Crystal & Symmetry & Case & Method & Remark & Valence band maximum below the vacuum level [eV] & expt. \\
\hline
galena (lead monosulfide) & - & (001)-oriented surface, slab thickness = 17.7 Å & TPSS & - & 4.33 & PbS (Fm-3m): ionisation energy 5 eV (photoemission threshold) \\
In2GaAs2Sb & P3m1 & (11-20)-oriented surface, slab thickness = 4.3 Å & DFT (PBEsol) & - & 5.09 & - \\
Bi2Sb2SeTe2S3 & - & sheet & HSE06@PBE & - & 5.57 & - \\
elemental silicon & C2/m & (001)-oriented surface, slab thickness 4.7 Å, H-passivated & DFT (PBEsol) & - & 5.22 & - \\
thallium lead triiodide & Cmcm & (110)-oriented surface, slab thickness = 4.4 Å & r2SCAN meta-GGA & - & 6.30 & - \\
In3GaSe4 & Cm & sheet, 2 layers & HSE06@PBE & doubtful & 5.86 & - \\
strontium lanthanum gallate & I4mm & (100)-oriented surface, slab thickness = 7.7 Å & DFT (PBE) & - & 4.38 & - \\
SnSi5 & P3m1 & (11-20)-oriented surface, slab thickness 6.0 Å, H-passivated & HSE06@PBE & - & 5.24 & - \\
SnCdSSe & R3m & 2D slab, N = 3 layers & rVV10 & doubtful & 5.04 & - \\
zinc blende cadmium(II) telluride & F-43m & (110)-oriented surface, slab thickness = 9.1 Å & DFT-LDA & - & 5.42 & ionisation energy 5.78 eV ((110) face, photothreshold) \\
ordered Hf0.5Zr0.5O2 & P2_1 & (100)-oriented surface, slab thickness = 15.3 Å & PBE0@PBE & - & 8.81 & - \\
HgZn5Te6 & Cm & (010)-oriented surface, slab thickness = 6.5 Å & DFT (PBEsol) & - & 5.15 & - \\
ordered Cd0.4Zn0.6S & R3m & (11-20)-oriented surface, slab thickness = 3.9 Å & DFT (PBEsol) & - & 6.14 & - \\
ordered GeS0.5Se0.5 & - & neutral vacant Se site in a sheet, supercell size: 32 atoms & r2SCAN meta-GGA & doubtful & 4.69 & - \\
MnHgTe2 & R3m & (11-20)-oriented surface, slab thickness = 4.5 Å & DFT (PBE) & not the ground state & 4.36 & - \\
Cd2HgSTe2 & Imm2 & (010)-oriented surface, slab thickness = 6.7 Å & DFT (PBEsol) & - & 5.15 & - \\